Calculated properties

| formula | space group | system | functional | remark | result |
|---|---|---|---|---|---|
| VNiGe | P21/m | - | r2SCAN | - | shortest distance between two atoms 2.370 Å |
| AlInLa14 | P4/mmm | - | SOGGA | - | density of states within about 0.4 eV of the Fermi level 1.421 states/eV per atom |
| In2GeS (110) surface | I-42d | 8.5 Å thin film | r2SCAN | - | surface energy 0.51 J/m2 |
| CuPtFe (110) surface | Imm2 | 8.6 Å thin film | LDA | - | density of states within about 0.2 eV of the Fermi level 0.709 states/eV per atom; spin polarisation near the Fermi level -52.33 %; largest spin moment on one atom 2.886 μB |
| AuTa4C2As | P-6m2 | - | PBEsol | - | elastic constant C33 383.4 GPa; elastic constant C44 131.6 GPa; Poisson's ratio (Hill average) 0.289; longitudinal speed of sound in a polycrystal 5.119 km/s; transverse speed of sound in a polycrystal 2.789 km/s; elastic Debye temperature 382.2 K |
| SnZn2Pd4Ge | P4/mmm | neutral vacant Pd site (VPd), 32 atoms per supercell | HSE06 | - | density of states within about 0.4 eV of the Fermi level 0.310 states/eV per atom |
| CuGeAsSe (11-20) surface | R3m | 5.9 Å thin film | BEEF-vdW | doubtful | density of states within about 0.2 eV of the Fermi level 0.471 states/eV per atom |
| Hf3SiC (110) surface | Cmcm | 6.5 Å thin film | rev-vdW-DF2 | - | density of states within about 0.2 eV of the Fermi level 0.689 states/eV per atom |
| Al2Cu8Pt3Co | Pm | - | MACE-MPA-0 (machine-learned potential) | - | formation energy -0.11 eV/atom |
| Au4In3Sb3 | P3m1 | - | HSE06 | doubtful: it includes the strain energy of another functional's geometry | formation energy -0.10 eV/atom |
| melilite-type CoSr2Ge2O7 | - | neutral vacant O site (VO) (next to 1 Co and 1 Ge), 48 atoms per supercell | PBEsol+DMFT | - | largest lasting moment of a d shell in the paramagnet 2.875 μB; largest instantaneous moment of a d shell 2.897 μB |
| Zn4Ru (110) surface | I4/m | 8.8 Å thin film | PBEsol | - | surface energy 1.22 J/m2 |
| low cristobalite (SiO2) | - | substitutional Ir impurity at the Si site (IrSi), 1/8 substitution | HSE06 | doubtful | largest spin moment on one atom 1.505 μB |
| Al5AgNi4 (110) surface | P4/mmm | 8.1 Å thin film | LDA | - | work function 4.69 eV |
| ZnCoMn2 (110) surface | F-43m | 4.0 Å thin film | PBEsol | doubtful | density of states within about 0.2 eV of the Fermi level 0.811 states/eV per atom; spin polarisation near the Fermi level -54.57 % |
| Pt5S4Se3Te3 | P3m1 | - | mBEEF | - | density of states within about 0.4 eV of the Fermi level 0.225 states/eV per atom |
| Ba2As (100) surface | I4/mmm | 4.9 Å thin film | PET-OMAD-S (machine-learned potential) | - | surface energy 0.09 J/m2 |
| SnTa3 | P4/mmm | neutral Sn antisite on the Ta site (SnTa) (site 1 of 2), 32 atoms per supercell | PBEsol | - | density of states within about 0.4 eV of the Fermi level 0.681 states/eV per atom |
| Ti4SnPN2 | P-6m2 | Nb substituting for Ti (site 2 of 2), 1 in 16 | r²SCAN+rVV10 | - | substitution energy 1.08 eV |
| In4Al2P3As3 | Pmm2 | neutral As-on-In antisite (site 3 of 4), 24-atom cell, from the pure elements | r²SCAN+D3(BJ) | - | formation energy 2.16 eV |
| TiV5 | C2/m | (110) surface, 7.3 Å film | HSEsol | - | calculated band gap 0.00 eV |
| CrTa2S5Se | Cm | - | HSE06+D3(BJ) | - | density of states within about 0.4 eV of the Fermi level 0.209 states/eV per atom; spin polarisation near the Fermi level -99.49 %; largest spin moment on one atom 2.594 μB |
| Pb2Mg2S3Se | Pm | substitutional Br impurity at the S site (BrS) (site 3 of 3), 1/12 substitution | r2SCAN | - | lattice constant a 6.846 Å; lattice constant b 3.932 Å; lattice constant c 7.220 Å; mean distance from the doped site to its 3 nearest neighbours 2.740 Å; change in volume per atom 1.385 % |
| C54-TiSi2 | - | substitutional Ru impurity at the Si site (RuSi), 1/24 substitution | PBEsol | - | density of states within about 0.4 eV of the Fermi level 0.424 states/eV per atom |